revPBE run on Ir2P, (111)-cut slab, roughly 10 angstroms thick finished: computed band gap = 0.00 eV